Relaxed structures from a DFT study of one CH4 molecule in amorphous GeSe2

They can include metastable forms, forms that only their symmetry keeps from distorting, and reference structures, such as a clean host or a free molecule. Many lattices were held, and may come from another functional. Learned potentials proposed many of the starting structures, and made any amorphous part.

A cell of the film with one added CH4 (1 C, 34 Ge, 4 H and 68 Se atoms), relaxed in r2SCAN+rVV10:
107
Lattice="14.85 -0.4396 0.6758 -0.4417 14.331 0.0771 0.707 0.0677 14.2996" pbc="T T T"
Se 12.504 0.209 0.697
Se 2.882 3.979 0.892
Se 13.382 6.024 0.855
Se 6.662 3.244 0.978
Se 0.236 9.763 0.957
Ge 4.409 2.102 1.416
Ge 12.955 8.278 1.441
Se 10.203 3.303 1.604
Se 8.518 9.632 2.12
Ge 12.218 4.446 2.258
Se 2.932 12.963 2.353
Se 14.184 3.176 2.577
Se 6.32 6.86 2.611
Ge 13.175 1.062 2.824
Ge 8.79 7.181 2.776
Ge 6.254 4.554 2.933
Se 3.13 8.496 2.948
Ge 5.186 11.927 2.933
Se 9.768 -0.019 3.091
Ge 0.805 8.923 3.089
Se 11.753 8.753 3.426
Se 1.654 1.748 3.611
Se 14.93 -0.338 3.726
Se 6.205 -0.103 3.699
Se 4.027 4.186 3.773
H 10.896 11.633 4.306
Se 11.434 1.009 4.437
Se 7.877 3.65 4.407
Se 11.301 4.996 4.394
Se 14.781 6.395 4.492
Ge 12.519 6.966 4.773
Se 0.39 10.525 4.797
Ge 7.79 13.821 4.902
Se 3.277 7.903 5.217
H 12.425 11.953 5.168
C 11.367 11.707 5.29
Se 3.899 11.858 5.33
Se 8.295 7.509 5.508
Se 7.88 11.496 5.494
H 11.276 10.755 5.82
Ge 1.105 2.148 5.93
Ge 2.421 10.019 5.922
H 10.878 12.495 5.866
Ge 4.377 3.714 6.067
Ge 7.701 5.244 6.125
Se 8.994 0.814 6.669
Se 5.185 1.662 6.741
Ge 5.883 11.412 6.711
Se 1.762 0.027 6.805
Se 13.629 2.272 6.777
Se 2.13 4.084 6.844
Se 12.118 7.758 6.978
Se 5.6 5.453 7.191
Ge 9.858 7.174 7.318
Se 5.735 9.146 7.313
Se 9.455 4.857 7.676
Se 0.337 7.206 8.228
Se 2.083 10.707 8.153
Se 12.584 13.112 8.243
Se 5.481 13.11 8.282
Ge 7.911 0.007 8.633
Ge 13.199 1.058 8.775
Ge 5.096 2.689 9.033
Ge 1.536 0.367 9.119
Ge 0.309 9.426 9.146
Se 9.27 8.518 9.196
Se 3.902 7.086 9.567
Ge 5.722 8.635 9.646
Se 11.193 1.908 9.691
Se 12.899 9.826 9.756
Se 7.235 1.811 9.96
Se 3.743 0.472 10.076
Se 7.566 7.16 10.057
Se 8.738 12.892 10.142
Se 0.575 5.937 10.188
Ge 13.17 12.125 10.286
Se 14.864 1.625 10.396
Se 0.539 12.755 10.409
Se 5.799 10.741 10.64
Ge 10.676 0.046 11.123
Ge 2.214 7.394 11.169
Se 12.04 6.974 11.376
Se 1.006 9.396 11.407
Se 2.391 3.527 11.607
Se 9.132 4.226 11.899
Se 5.883 4.55 11.871
Se 11.916 12.974 12.103
Ge 3.223 1.421 12.249
Se 9.387 9.744 12.43
Ge 11.125 5.164 12.63
Se 12.891 3.543 12.796
Ge 3.872 4.786 13.017
Ge 5.466 10.644 12.997
Se 3.298 11.595 12.959
Ge 11.143 8.318 13.121
Se 9.836 0.839 13.224
Se 5.354 0.932 13.323
Se 2.856 6.924 13.368
Ge 7.592 5.375 13.49
Se 1.875 0.237 13.78
Se 6.008 8.598 14.071
Se 12.709 9.79 14.122
Se 7.067 12.045 14.086
Ge 11.737 1.975 14.165
Ge 8.058 9.845 14.42
Ge 3.487 13.453 14.391
Se 10.546 6.526 14.563

A cell of the film with one added CH4 (1 C, 34 Ge, 4 H and 68 Se atoms), relaxed in r2SCAN+rVV10:
107
Lattice="14.85 -0.4396 0.6758 -0.4417 14.331 0.0771 0.707 0.0677 14.2996" pbc="T T T"
Se 2.833 3.991 0.853
Se 6.671 3.294 0.954
Se 13.382 6.134 0.969
Se 0.193 9.841 0.977
Ge 4.407 2.151 1.343
Se 10.279 3.346 1.544
Ge 12.896 8.404 1.48
Se 8.459 9.699 2.166
Ge 12.19 4.583 2.344
Se 3.448 13.24 2.41
Ge 13.059 1.142 2.593
Se 6.196 6.871 2.616
Ge 8.662 7.237 2.824
Ge 5.515 11.781 2.768
Se 14.064 3.258 2.914
Ge 6.189 4.558 2.915
Se 3.043 8.456 2.945
Ge 0.756 9.03 3.121
Se 10.785 0.868 3.293
Se 11.664 8.943 3.432
Se 1.465 1.555 3.511
Se 14.589 -0.385 3.66
Se 3.956 4.099 3.703
Se 6.637 13.867 3.707
Se 10.547 12.912 4.112
Se 7.808 3.685 4.407
Se 11.14 5.198 4.4
Se 14.642 6.583 4.653
Se 0.511 10.77 4.719
Ge 12.369 7.164 4.812
Ge 8.413 13.213 5.117
Se 3.21 7.984 5.24
Se 4.206 11.81 5.261
Se 8.018 7.578 5.485
Ge 0.97 1.988 5.837
Ge 2.507 10.186 5.868
Ge 4.272 3.58 5.993
Ge 7.513 5.289 6.096
Se 8.162 11.057 6.056
Se 5.197 1.569 6.648
Se 13.478 1.989 6.611
Se 9.282 0.583 6.687
Se 2.004 3.937 6.719
Se 1.289 14.253 6.834
Ge 5.97 11.262 6.861
Se 11.837 8.03 6.953
Se 5.375 5.413 7.094
Ge 9.616 7.304 7.29
Se 5.426 9.06 7.493
Se 9.251 4.983 7.672
H 12.2 4.435 7.833
Se 0.6 7.38 8.131
Se 2.129 10.945 8.079
Se 12.52 12.978 8.245
Se 5.579 13.09 8.289
Ge 8.041 -0.053 8.608
Ge 13.131 0.938 8.707
C 12.469 4.786 8.832
H 12.752 5.837 8.774
Ge 5.127 2.599 8.943
Ge 1.525 0.335 9.068
Ge 0.465 9.564 9.095
H 13.31 4.196 9.208
Se 9.099 8.647 9.189
H 11.617 4.665 9.507
Se 11.174 1.784 9.733
Se 3.943 6.91 9.739
Se 7.32 1.837 9.807
Ge 5.659 8.556 9.806
Se 13.007 9.781 9.751
Se 3.723 0.423 10.065
Se 0.484 6.089 10.093
Se 7.568 7.195 10.209
Se 14.826 1.592 10.273
Ge 13.159 12.076 10.306
Se 8.664 12.837 10.284
Se 0.519 12.783 10.446
Se 5.589 10.714 10.69
Ge 10.685 -0.047 11.182
Ge 2.167 7.406 11.18
Se 1.208 9.534 11.345
Se 11.927 7.137 11.355
Se 2.359 3.509 11.555
Se 9.088 4.263 11.932
Se 5.855 4.547 11.884
Se 11.942 12.905 12.148
Ge 3.244 1.432 12.23
Se 9.36 9.853 12.472
Se 12.852 3.771 12.644
Ge 11.042 5.314 12.597
Ge 3.809 4.793 12.979
Ge 5.43 10.674 13.056
Se 5.434 1.018 13.21
Ge 11.114 8.431 13.157
Se 3.285 11.641 13.173
Se 9.928 0.878 13.261
Se 2.748 6.9 13.385
Ge 7.529 5.42 13.501
Se 2.024 0.298 13.919
Ge 11.854 2.114 14.006
Se 5.996 8.631 14.108
Se 12.713 9.889 14.112
Se 7.062 12.091 14.116
Ge 8.039 9.884 14.447
Ge 3.688 13.562 14.456
Se 13.676 0.689 14.562
Se 10.518 6.626 14.582

A cell of the film with one added CH4 (1 C, 34 Ge, 4 H and 68 Se atoms), relaxed in r2SCAN+rVV10:
107
Lattice="14.85 -0.4396 0.6758 -0.4417 14.331 0.0771 0.707 0.0677 14.2996" pbc="T T T"
Se 12.53 0.269 0.64
Se 6.666 3.236 0.948
Se 2.895 3.982 0.878
Se 13.372 6.038 0.889
Se 0.215 9.749 1.038
Ge 4.412 2.097 1.396
Ge 12.931 8.271 1.529
Se 10.209 3.32 1.58
Se 8.518 9.608 2.146
Ge 12.222 4.438 2.267
Se 2.935 12.959 2.348
Se 14.206 3.191 2.539
Se 6.333 6.842 2.603
H 11.13 11.331 2.713
Ge 13.191 1.088 2.795
Ge 8.802 7.151 2.779
Ge 6.26 4.536 2.911
H 12.9 11.443 2.945
Ge 5.195 11.935 2.924
Se 3.137 8.474 2.982
H 11.861 12.903 2.978
Se 9.694 0.144 3.083
Ge 0.81 8.881 3.152
C 11.93 11.85 3.244
Se 11.734 8.627 3.545
Se 1.667 1.776 3.582
Se 14.942 -0.312 3.719
Se 6.183 -0.085 3.692
Se 4.032 4.172 3.752
H 11.801 11.742 4.323
Se 11.448 1.017 4.425
Se 7.872 3.623 4.391
Se 11.326 4.881 4.439
Se 14.821 6.333 4.542
Ge 12.545 6.838 4.846
Se 0.413 10.489 4.857
Ge 7.775 13.882 4.902
Se 3.319 7.893 5.251
Se 3.939 11.848 5.334
Se 8.332 7.467 5.517
Se 7.936 11.556 5.474
Ge 1.109 2.165 5.898
Ge 2.469 10.012 5.951
Ge 4.375 3.71 6.051
Ge 7.697 5.211 6.114
Se 8.983 0.868 6.67
Se 5.177 1.661 6.739
Se 13.633 2.295 6.729
Ge 5.94 11.428 6.706
Se 1.752 0.035 6.764
Se 2.132 4.09 6.83
Se 12.143 7.625 7.05
Se 5.592 5.455 7.165
Se 5.848 9.161 7.313
Ge 9.864 7.104 7.35
Se 9.423 4.791 7.689
Se 0.385 7.236 8.197
Se 2.135 10.72 8.176
Se 12.554 13.117 8.176
Se 5.504 13.12 8.272
Ge 7.916 0.041 8.634
Ge 13.188 1.064 8.712
Ge 5.076 2.696 9.029
Ge 1.534 0.379 9.077
Ge 0.336 9.45 9.135
Se 9.297 8.455 9.228
Se 3.906 7.137 9.544
Ge 5.747 8.658 9.646
Se 11.202 1.934 9.653
Se 12.92 9.838 9.717
Se 3.738 0.474 10.048
Se 7.22 1.832 9.967
Se 0.599 5.946 10.146
Se 7.552 7.144 10.079
Se 8.747 12.923 10.13
Ge 13.161 12.143 10.225
Se 14.848 1.629 10.342
Se 0.525 12.771 10.363
Se 5.86 10.76 10.646
Ge 10.689 0.08 11.096
Ge 2.217 7.406 11.153
Se 12.095 7.027 11.41
Se 0.988 9.396 11.409
Se 2.367 3.509 11.617
Se 5.876 4.542 11.847
Se 9.147 4.271 11.857
Se 11.932 13.002 12.057
Ge 3.215 1.4 12.233
Se 9.417 9.773 12.45
Ge 11.135 5.206 12.609
Se 12.902 3.593 12.758
Ge 3.868 4.776 12.996
Ge 5.491 10.643 12.997
Se 3.312 11.565 12.965
Se 9.851 0.886 13.188
Ge 11.166 8.348 13.155
Se 5.348 0.915 13.304
Se 2.856 6.916 13.347
Ge 7.586 5.38 13.464
Se 1.872 0.202 13.759
Ge 11.755 2.024 14.122
Se 6.032 8.595 14.069
Se 7.081 12.045 14.106
Se 12.706 9.804 14.215
Ge 8.077 9.844 14.434
Ge 3.491 13.437 14.382
Se 10.542 6.536 14.558

A cell of the film with one added CH4 (1 C, 34 Ge, 4 H and 68 Se atoms), relaxed in r2SCAN+rVV10:
107
Lattice="14.85 -0.4396 0.6758 -0.4417 14.331 0.0771 0.707 0.0677 14.2996" pbc="T T T"
Se 2.899 4.061 0.873
Se 6.682 3.212 0.961
Se 13.393 6.148 0.95
Se 0.16 9.869 0.955
H 10.202 13.413 1.006
C 9.683 12.462 1.109
Ge 4.387 2.134 1.335
Ge 12.874 8.405 1.464
Se 10.306 3.36 1.55
H 10.342 11.732 1.575
H 8.801 12.611 1.737
Se 8.422 9.524 2.157
Ge 12.23 4.588 2.333
Se 3.475 13.216 2.417
Ge 13.097 1.184 2.61
Se 6.191 6.782 2.623
Ge 8.653 7.086 2.794
Ge 5.535 11.763 2.828
Se 14.133 3.29 2.855
Ge 6.204 4.476 2.928
Se 3.056 8.494 2.885
Ge 0.766 9.054 3.084
Se 11.636 8.921 3.424
Se 10.87 0.996 3.457
Se 1.493 1.601 3.544
Se 14.619 -0.342 3.688
Se 3.977 4.034 3.737
Se 6.686 13.877 3.698
Se 7.845 3.617 4.411
Se 11.206 5.16 4.41
Se 10.687 13.124 4.484
Se 14.673 6.604 4.626
Se 0.534 10.79 4.689
Ge 12.393 7.154 4.802
Se 3.246 8.002 5.175
Ge 8.419 13.297 5.194
Se 4.211 11.844 5.288
Se 8.08 7.515 5.465
Ge 2.516 10.182 5.847
Ge 0.986 2.063 5.867
Ge 4.311 3.567 6.033
Ge 7.598 5.227 6.104
Se 8.178 11.123 6.094
Se 5.189 1.548 6.716
Se 13.515 2.175 6.67
Se 9.124 0.702 6.761
Se 2.059 3.981 6.767
Se 1.261 14.303 6.845
Ge 5.977 11.285 6.887
Se 11.9 7.959 6.975
Se 5.464 5.387 7.105
Ge 9.663 7.275 7.287
Se 5.465 9.057 7.438
Se 9.353 4.947 7.679
Se 0.405 7.33 8.1
Se 2.104 10.869 8.074
Se 12.485 13.08 8.206
Se 5.529 13.056 8.372
Ge 7.95 -0.012 8.68
Ge 13.13 1.033 8.707
Ge 5.066 2.617 8.993
Ge 1.5 0.357 9.082
Ge 0.364 9.535 9.053
Se 9.078 8.619 9.164
Se 3.861 6.903 9.621
Se 11.177 1.91 9.701
Se 12.926 9.845 9.711
Ge 5.623 8.506 9.751
Se 7.234 1.847 9.92
Se 3.697 0.427 10.081
Se 0.432 6.028 10.055
Se 7.544 7.152 10.165
Se 14.817 1.619 10.308
Ge 13.126 12.143 10.252
Se 8.678 12.906 10.294
Se 0.489 12.776 10.407
Se 5.543 10.647 10.684
Ge 2.117 7.374 11.108
Ge 10.681 0.068 11.153
Se 11.927 7.109 11.276
Se 1.111 9.481 11.302
Se 2.338 3.494 11.618
Se 9.078 4.294 11.871
Se 5.85 4.594 11.857
Se 11.938 13.001 12.102
Ge 3.236 1.413 12.256
Se 9.333 9.81 12.444
Ge 11.051 5.305 12.547
Se 12.877 3.784 12.633
Ge 3.815 4.811 12.977
Ge 11.116 8.409 13.085
Ge 5.395 10.589 13.052
Se 5.431 0.987 13.21
Se 9.911 0.996 13.215
Se 3.268 11.604 13.177
Se 2.727 6.915 13.318
Ge 7.543 5.378 13.508
Se 2.032 0.272 13.95
Ge 11.867 2.146 14.003
Se 5.972 8.526 14.066
Se 12.721 9.857 14.051
Se 7.032 11.983 14.119
Ge 8.013 9.775 14.429
H 10.097 12.174 14.417
Se 10.54 6.615 14.528
Ge 3.699 13.522 14.462
Se 13.682 0.715 14.579

A cell of the film with one added CH4 (1 C, 34 Ge, 4 H and 68 Se atoms), relaxed in r2SCAN+rVV10:
107
Lattice="14.85 -0.4396 0.6758 -0.4417 14.331 0.0771 0.707 0.0677 14.2996" pbc="T T T"
Se 2.812 4.129 0.911
Se 13.317 6.119 0.881
Se 6.599 3.261 1.022
Se 0.234 9.769 0.973
Ge 4.288 2.191 1.349
Ge 12.909 8.388 1.444
Se 10.213 3.31 1.513
Se 8.436 9.77 2.154
Se 3.549 13.223 2.229
Ge 12.113 4.589 2.273
Ge 5.693 11.85 2.494
Ge 13.027 1.178 2.607
Se 6.202 6.867 2.653
Ge 8.668 7.295 2.81
Se 13.998 3.31 2.88
Ge 6.171 4.554 2.978
Se 2.998 8.032 3.085
Ge 0.774 8.874 3.1
Se 10.767 0.86 3.307
Se 11.659 8.961 3.382
Se 1.373 1.763 3.627
Se 6.823 13.816 3.611
Se 14.568 -0.257 3.778
Se 3.937 4.133 3.793
Se 10.661 12.937 4.177
Se 11.017 5.216 4.298
Se 7.776 3.616 4.444
Se 14.518 6.481 4.578
Se 0.703 10.644 4.673
Ge 12.285 7.147 4.758
Se 4.801 10.572 4.84
H 2.712 12.789 4.774
H 3.44 0.191 4.946
H 4.387 13.434 4.853
Ge 8.5 13.133 5.13
C 3.373 13.524 5.237
Se 2.854 7.549 5.386
Se 8.058 7.524 5.495
Ge 2.643 9.895 5.849
Ge 0.842 2.224 5.949
Ge 4.253 3.658 6.094
Ge 7.579 5.23 6.135
Se 8.41 11.011 6.19
H 3.395 13.371 6.315
Se 9.189 0.568 6.669
Se 5.165 1.654 6.766
Se 13.378 2.339 6.811
Ge 6.14 11.028 6.805
Se 1.415 0.127 6.894
Se 2.01 4.08 6.871
Se 11.863 7.955 6.945
Se 5.481 5.393 7.213
Ge 9.641 7.272 7.313
Se 5.511 8.897 7.54
Se 9.358 4.939 7.68
Se 2.234 10.877 7.985
Se 0.462 7.351 8.121
Se 5.523 12.917 8.095
Se 12.362 13.144 8.233
Ge 7.935 -0.162 8.546
Ge 13.015 1.09 8.798
Ge 5.136 2.671 9.036
Ge 0.464 9.597 8.992
Ge 1.372 0.5 9.194
Se 9.069 8.595 9.209
Se 13.001 9.842 9.623
Se 3.863 6.853 9.708
Se 7.244 1.674 9.849
Se 11.01 1.875 9.759
Ge 5.689 8.391 9.843
Se 3.622 0.525 10.067
Se 0.391 6.135 10.131
Ge 13.086 12.136 10.223
Se 8.635 12.781 10.22
Se 7.629 7.075 10.286
Se 0.455 12.803 10.361
Se 14.642 1.69 10.475
Se 5.64 10.585 10.64
Ge 10.581 -0.032 11.149
Ge 2.122 7.448 11.149
Se 1.194 9.596 11.25
Se 11.853 7.072 11.298
Se 2.293 3.609 11.61
Se 5.813 4.63 11.929
Se 9.014 4.193 12.013
Se 11.872 12.934 12.085
Ge 3.197 1.53 12.235
Se 9.366 9.834 12.435
Se 12.79 3.746 12.646
Ge 10.975 5.28 12.596
Ge 3.761 4.894 13.02
Ge 5.438 10.685 12.99
Se 3.319 11.72 12.991
Ge 11.116 8.403 13.114
Se 5.399 1.16 13.181
Se 9.875 0.81 13.285
Se 2.713 7.015 13.371
Ge 7.498 5.398 13.588
Se 2.026 0.333 13.911
Ge 11.806 2.063 14
Se 7.115 12.127 13.973
Se 12.732 9.861 14.053
Se 5.972 8.696 14.163
Ge 3.718 13.603 14.322
Ge 8.054 9.908 14.409
Se 13.65 0.669 14.581
Se 10.478 6.634 14.563

A cell of the film (34 Ge and 68 Se atoms), relaxed in r2SCAN+rVV10:
102
Lattice="14.85 -0.4396 0.6758 -0.4417 14.331 0.0771 0.707 0.0677 14.2996" pbc="T T T"
Se 12.563 0.232 0.681
Se 2.888 3.97 0.871
Se 13.358 6.05 0.909
Se 6.67 3.255 0.959
Se 0.217 9.776 0.976
Ge 4.423 2.102 1.393
Ge 12.925 8.309 1.49
Se 10.218 3.259 1.659
Se 8.5 9.663 2.13
Ge 12.206 4.454 2.3
Se 2.956 12.963 2.346
Se 6.322 6.868 2.597
Se 14.177 3.198 2.651
Ge 13.219 1.053 2.829
Ge 8.785 7.217 2.782
Ge 6.26 4.561 2.916
Ge 5.21 11.926 2.909
Se 0.154 0.108 3.012
Se 3.123 8.488 2.95
Se 9.892 -0.22 3.082
Ge 0.803 8.941 3.106
Se 11.739 8.81 3.486
Se 1.705 1.77 3.586
Se 6.254 -0.105 3.667
Se 4.032 4.196 3.757
Se 7.874 3.658 4.4
Se 11.274 5.033 4.419
Se 11.528 0.794 4.483
Se 14.762 6.427 4.534
Ge 12.499 7 4.809
Se 0.426 10.566 4.799
Ge 7.838 13.803 4.866
Se 3.277 7.904 5.22
Se 3.947 11.855 5.326
Se 8.279 7.514 5.516
Se 7.932 11.494 5.502
Ge 1.124 2.137 5.9
Ge 2.451 10.032 5.924
Ge 4.38 3.705 6.049
Ge 7.695 5.247 6.125
Se 9.021 0.834 6.623
Se 5.191 1.652 6.714
Se 13.641 2.257 6.721
Ge 5.928 11.408 6.713
Se 1.767 0.01 6.771
Se 2.137 4.066 6.84
Se 12.09 7.785 7.01
Se 5.592 5.44 7.19
Ge 9.834 7.189 7.337
Se 5.758 9.146 7.322
Se 9.44 4.868 7.689
Se 0.341 7.218 8.215
Se 2.107 10.711 8.158
Se 12.564 13.098 8.194
Se 5.521 13.115 8.272
Ge 7.946 0.028 8.595
Ge 13.201 1.047 8.721
Ge 5.106 2.685 9.007
Ge 1.55 0.362 9.083
Ge 0.321 9.436 9.141
Se 9.255 8.521 9.223
Se 3.891 7.101 9.552
Se 11.219 1.926 9.669
Ge 5.717 8.639 9.655
Se 12.907 9.826 9.76
Se 7.258 1.83 9.921
Se 3.756 0.463 10.048
Se 7.552 7.16 10.082
Se 8.76 12.921 10.124
Se 0.572 5.938 10.17
Ge 13.169 12.133 10.247
Se 14.864 1.614 10.343
Se 0.538 12.76 10.376
Se 5.811 10.749 10.639
Ge 10.699 0.07 11.11
Ge 2.206 7.391 11.159
Se 12.047 6.982 11.406
Se 1.003 9.395 11.406
Se 2.386 3.512 11.589
Se 5.88 4.54 11.848
Se 9.138 4.227 11.893
Se 11.937 12.99 12.075
Ge 3.236 1.409 12.223
Se 9.389 9.748 12.442
Ge 11.123 5.167 12.643
Se 12.898 3.562 12.823
Ge 3.869 4.774 12.993
Ge 5.464 10.651 12.993
Se 3.294 11.592 12.961
Ge 11.133 8.316 13.148
Se 9.865 0.844 13.223
Se 5.369 0.929 13.302
Se 2.849 6.908 13.353
Ge 7.583 5.382 13.467
Se 1.891 0.236 13.764
Se 6.004 8.61 14.076
Se 12.689 9.798 14.148
Se 7.063 12.059 14.079
Ge 11.758 1.979 14.184
Ge 8.051 9.861 14.425
Ge 3.502 13.455 14.383
Se 10.528 6.518 14.581

A cell of the film with one added CH4 (1 C, 34 Ge, 4 H and 68 Se atoms), relaxed in r2SCAN+rVV10:
107
Lattice="14.4029 -0.4137 -0.1666 -0.4284 14.7986 0.2895 -0.1702 0.2859 14.8278" pbc="T T T"
Se 12.737 0.109 -0.116
Ge 5.481 6.88 0.239
Se 8.881 5.434 0.448
Se 5.307 4.495 0.508
H 8.623 9.565 0.618
Se 9.093 12.697 0.843
Se 9.66 1.911 1.011
Se 0.678 12.652 0.974
Se 5.66 11.41 1.121
Ge 6.915 13.394 1.372
Se 12.696 5.106 1.483
C 8.971 9.227 1.597
H 8.81 8.149 1.677
H 10.034 9.449 1.715
Ge 3.384 8.191 1.981
Se 13.428 8.988 2.158
H 8.408 9.729 2.387
Se 5.659 7.748 2.471
Se 0.701 1.43 2.617
Se 1.843 6.514 2.617
Ge 5.059 4.332 2.872
Ge 12.502 6.946 2.967
Se 2.559 10.11 3.043
Se 11.639 -0.266 3.126
Se 7.443 -0.101 3.07
Ge 4.447 11.532 3.147
Se 4.558 1.992 3.192
Se 3.406 13.635 3.267
Se 7.159 4.731 3.922
Ge 3.275 5.468 4.144
Se 10.412 7.21 4.117
Ge 2.319 2.051 4.161
Ge 13.838 -0.132 4.322
Se -0.228 12.709 4.381
Se 13.846 6.476 4.89
Se 5.984 11.026 4.888
Ge 10.418 0.015 5.084
Ge 1.896 13.322 5.126
Ge 6.703 13.256 5.232
Se 9.357 2.199 5.28
Se 11.404 3.458 5.261
Ge 6.374 1.782 5.372
Se 1.87 4.038 5.355
Se 4.353 6.853 5.725
Ge 11.943 7.447 5.93
Se 2.309 0.599 6.025
Ge 6.125 5.239 6.02
Se 12.091 9.82 6.052
Se 8.877 12.828 6.065
Se 1.6 9.991 6.738
Se 5.304 14.437 6.724
Se 12.158 0.344 6.838
Se 2.819 11.978 6.893
Se 5.378 3.245 7.054
Se 7.92 6.364 7.093
Ge 11.768 4.14 7.539
Ge 13.91 10.192 7.563
Se 13.967 3.376 7.993
Se 11.512 6.464 8.033
Se 5.078 9.009 8.137
Se 1.656 6.779 8.192
Se -0.168 12.913 8.283
Se 10.48 11.468 8.737
Ge 12.065 13.174 8.672
Ge 10.798 0.986 8.807
Ge 6.734 7.413 8.85
Se 8.633 0.082 8.95
Se 6.673 11.494 9.04
Se 10.252 3.254 9.13
Ge 3.619 7.568 9.338
Se 13.321 9.14 9.607
Ge 8.633 12.614 9.784
Se 2.438 0.271 10.011
Se 5.239 5.933 9.96
Ge 0.561 7.872 10.025
Se 8.554 8.297 10.099
Se 12.369 -0.125 10.223
Se 2.47 4.07 10.247
Ge 0.121 4.364 10.416
Ge 7.303 10.159 10.928
Se 2.517 8.708 11.087
Se 13.696 5.937 11.191
Se 5.596 14.821 11.183
Ge 1.913 2.1 11.458
Se 14.094 2.293 11.903
Se 8.601 11.819 12.029
Ge 3.424 14.544 12.138
Se 9.567 0.483 12.357
Se 5.581 9.382 12.356
Se -0.353 13.548 12.369
Se 7.222 3.391 12.495
Ge 7.252 1.007 12.661
Se 11.035 4.302 12.925
Se 3.342 12.281 12.882
Se 3.184 1.454 13.355
Se 6.944 7.651 13.398
Se 11.321 8.046 13.489
Se 0.427 9.84 13.539
Ge 1.096 12.148 13.63
Ge 9.012 3.69 14.034
Se 11.387 11.361 14.325
Ge 12.994 13.087 14.34
Se 3.277 8.252 14.446
Ge 10.192 0.276 14.63
Ge 11.014 5.992 14.597
Se 6.142 0.666 14.718
Ge 12.809 9.495 14.664

A cell of the film with one added CH4 (1 C, 34 Ge, 4 H and 68 Se atoms), relaxed in r2SCAN+rVV10:
107
Lattice="14.4029 -0.4137 -0.1666 -0.4284 14.7986 0.2895 -0.1702 0.2859 14.8278" pbc="T T T"
Ge 5.529 6.896 0.285
H 2.257 4.668 0.435
Se 5.423 4.51 0.546
Se 8.921 5.459 0.494
Se 9.092 12.724 0.825
Se 0.693 12.686 0.946
Se 9.658 1.923 1.009
Se 5.697 11.423 1.101
Ge 6.915 13.427 1.348
Se 12.732 5.076 1.487
Ge 3.407 8.218 2.006
Se 13.537 8.928 2.158
Se 5.677 7.771 2.517
Se 0.692 1.462 2.602
Se 1.846 6.597 2.722
Ge 5.085 4.353 2.898
Ge 12.523 6.926 2.951
Se 2.568 10.169 2.993
Se 11.637 -0.237 3.097
Se 7.44 -0.079 3.051
Ge 4.462 11.57 3.112
Se 4.553 2.017 3.184
Se 3.413 13.671 3.226
Se 7.17 4.743 3.974
Se 10.399 7.267 4.01
Ge 2.312 2.073 4.148
Ge 3.3 5.486 4.172
Ge 13.835 -0.126 4.294
Se -0.225 12.722 4.327
Se 13.782 6.435 4.923
Se 5.973 11.045 4.867
Ge 10.418 0.03 5.058
Ge 1.896 13.334 5.079
Se 11.352 3.495 5.234
Ge 6.704 13.268 5.21
Se 9.331 2.194 5.273
Ge 6.358 1.787 5.366
Se 1.877 4.052 5.357
Se 4.371 6.851 5.772
Ge 11.879 7.476 5.887
Se 2.304 0.601 5.996
Se 12.089 9.842 6.009
Se 8.88 12.839 6.03
Ge 6.127 5.229 6.071
Se 1.595 9.993 6.688
Se 5.297 14.435 6.704
Se 12.162 0.35 6.81
Se 2.81 11.981 6.846
Se 5.37 3.224 7.074
Se 7.921 6.343 7.151
Ge 11.733 4.174 7.508
Ge 13.91 10.187 7.527
Se 13.953 3.453 7.916
Se 11.431 6.499 7.99
Se 1.679 6.793 8.19
Se 5.089 9.014 8.177
Se -0.181 12.912 8.234
Ge 12.046 13.152 8.623
Se 10.457 11.452 8.683
Ge 10.798 0.982 8.775
Se 8.632 0.081 8.921
Ge 6.738 7.415 8.898
Se 10.267 3.254 9.128
Se 6.667 11.506 9.075
Ge 3.626 7.571 9.364
Se 13.33 9.146 9.577
Ge 8.646 12.619 9.772
Se 2.418 0.254 9.988
Se 5.239 5.94 10.011
Ge 0.563 7.873 10.013
Se 8.563 8.311 10.13
Se 2.442 4.061 10.225
Ge 0.094 4.367 10.358
Se 11.914 14.63 10.477
Se 6.006 0.08 10.881
Ge 7.324 10.181 10.96
Se 13.669 5.935 11.148
Se 2.507 8.691 11.114
Ge 1.859 2.085 11.416
Se 14.015 2.259 11.784
Se 8.661 11.839 12.02
Ge 3.406 14.566 12.122
Se 9.549 0.53 12.339
Se -0.4 13.499 12.343
Se 5.615 9.415 12.411
Se 7.208 3.445 12.512
Ge 7.235 1.057 12.653
Se 11.03 4.306 12.927
Se 3.342 12.3 12.86
Se 3.116 1.457 13.335
H 2.071 4.549 13.53
Se 7.011 7.723 13.481
Se 11.362 8.036 13.509
Se 0.454 9.844 13.539
Ge 1.098 12.159 13.61
Ge 9.006 3.722 14.049
H 0.626 5.26 14.289
Ge 12.982 13.074 14.334
C 1.47 4.584 14.443
Se 11.392 11.331 14.424
Se 3.306 8.216 14.476
Ge 10.192 0.301 14.606
Ge 11.046 5.98 14.612
Se 12.569 0.401 14.668
Se 6.122 0.693 14.704
H 1.093 3.587 14.684
Ge 12.853 9.481 14.685
